Computed values

the gas-phase reaction Ti(tBu)Cl3 → TiCl3 + tBu by PBE0-D3(BJ) -> interatomic distance from titanium to the carbon atom of the leaving ligand in the reactant 2.042 Å, total Wiberg-Mayer bond index to the leaving ligand 0.85, inverse compliance constant of the breaking bond 189 N/m, Bader fragment charge of the leaving ligand before dissociation -0.24 e, vertical electronic dissociation energy (unrelaxed fragments) 231 kJ mol⁻¹
gas-phase reaction TiPhCl3 → TiCl3 + Ph by PBE0-D3(BJ) -> interatomic distance from titanium to the carbon atom of the leaving ligand in the reactant 2.015 Å, total Wiberg-Mayer bond index to the leaving ligand 0.91, inverse compliance constant of the breaking bond 229 N/m, Bader fragment charge of the leaving ligand before dissociation -0.33 e, vertical electronic dissociation energy (unrelaxed fragments) 287 kJ mol⁻¹
gas-phase reaction Ti(MeCp)Et3 → Ti(MeCp)Et2 + Et by PBE0-D3(BJ) -> interatomic distance from titanium to the carbon atom of the leaving ligand in the reactant 2.095 Å, total Wiberg-Mayer bond index to the leaving ligand 0.82, inverse compliance constant of the breaking bond 167 N/m, Bader fragment charge of the leaving ligand before dissociation -0.48 e, vertical electronic dissociation energy (unrelaxed fragments) 281 kJ mol⁻¹